Calculated properties

crystal & space group & lab value & functional & remark & formation energy per atom [eV atom⁻¹] \\
\hline
KPS3 & No. 71 & - & SevenNet-l3i5 (machine-learned potential) & - & -0.7 \\
Ag2MgS4Sn & No. 111 & - & rVV10 & - & -0.6 \\
Ga2Hf3Ru4Sc3 & No. 139 & - & optB88-vdW & doubtful: it includes the strain energy of another functional's geometry & -0.7 \\
CaMgSn & F-43m & - & PBEsol+D3 & - & -0.5 \\
IrPdTa6 & No. 139 & - & PET-OMat-S (machine-learned potential) & - & -0.2 \\
SSe7SnZr3 & No. 156 & - & r2SCAN+D3(BJ) & - & -1.3 \\
Pt3Si3Ti2Zr & No. 156 & - & DFT-LDA & doubtful: it includes the strain energy of another functional's geometry & -1.0 \\
Zr4SnC2Se & P-6m2 & - & MACE-MPA-0 (machine-learned potential) & - & -1.0 \\
Te3Y2 & No. 167 & - & hybrid DFT (HSE06) & doubtful: it includes the strain energy of another functional's geometry & -1.7 \\
ReS3SeV & No. 156 & - & r2SCAN+rVV10 & - & -0.7 \\
AgGaSe2 & No. 115 & AgGaSe2 (I-42d): formation enthalpy -239.4 kJ/mol, or -0.6203 eV/atom (298 K, EMF) & rev-vdW-DF2 & - & -0.4 \\
AlHfIrOs & No. 216 & - & PET-OMAD-S+D3(BJ) (machine-learned potential) & - & -0.8 \\
AlBiGa2P2 & No. 119 & - & DFT (PBEsol) & - & -0.2 \\
ordered Ba0.5Ca0.5Ag2S2 & No. 12 & - & DFT (r2SCAN) & - & -1.0 \\
Ba3Ti2O7 & I4/mmm & - & hybrid DFT (HSE06) & - & -3.2 \\
ordered AlSb0.25As0.75 & No. 221 & - & DFT (r2SCAN) & - & -0.1 \\